Computed values

Formula & Case & Functional & Remark & E_seg relative to a substitutional site in bulk RhAl (negative if bound) [eV] \\
\hline
Ta substituting for Rh at the Σ3 (112)[1-10] symmetric tilt grain boundary in CsCl-type RhAl & substituting for Rh 1.4 Å from the boundary plane, one solute atom per 0.87 nm² & r2SCAN & not checked against measurements & -0.65 \\